PBEsol predicts that La3Co2Sn7 (No. 65) has a ρ of 7.93 g/cm^3, a decomposition energy (negative if stable) of -29 meV atom⁻¹ and an electronic density of states at the Fermi level N(EF) of 0.66 per eV per atom.

r2SCAN predicts that V3GaO (No. 63) has a ρ of 6.36 g/cm^3, a decomposition energy (negative if stable) of 102 meV atom⁻¹, a cohesive energy of 4.92 eV atom⁻¹ and an electronic density of states at the Fermi level N(EF) of 0.21 per eV per atom.